Task: estimate the r2SCAN with spin–orbit coupling result for Hf2TaMn9 (R-3m, no. 166).
Answer: orbital moments (spins along [0.50 1 −0.03], Hf) -0.026 μB and orbital moments (spins along a, Hf) -0.023 μB

Q: What does DFT (r2SCAN) give for PrCoGe (P4/nmm, no. 129)?
A: The states at Fermi level is 0.32 per eV per atom and the unenhanced Sommerfeld coefficient is 2.22 mJ/(mol K²).